{"formula": "WMoS3Se", "case": "neutral Se vacancy in a sheet, 36-atom cell, from the pure elements", "xc": "r²SCAN", "defect formation energy [eV]": 2.6}
{"formula": "Mg3CdSn2O8", "sg": "C2/m", "case": "neutral O vacancy (next to 1 Cd, 1 Mg and 2 Sn), 28-atom cell, from the pure elements", "xc": "HSE", "remark": "doubtful: it includes the strain energy of another functional's geometry", "defect formation energy [eV]": 4.5}
{"formula": "trigonal Al3PSb2", "sg": "P3m1", "case": "neutral aluminum vacancy (V_Al) (site 2 of 6), 36-atom cell, from the pure elements", "xc": "SevenNet-0 (machine-learned potential)", "defect formation energy [eV]": 2.2}
{"formula": "monoclinic In2Ga3P4As", "sg": "Cm", "case": "neutral indium-on-gallium antisite (In_Ga) (site 1 of 3), 30-atom cell, from the pure elements", "xc": "vdW-DF-C09", "remark": "doubtful: it includes the strain energy of another functional's geometry", "defect formation energy [eV]": 0.4}